HSE12s predicts that the ZrMoGe(001) surface (Pnma) (4.1 Å film) has an electron work function of 4.31 eV.

DFT (PBEsol) gives Hf$_2$TiInN (P4/mmm) a lattice constant a of 4.475 Å and a c lattice constant of 4.058 Å.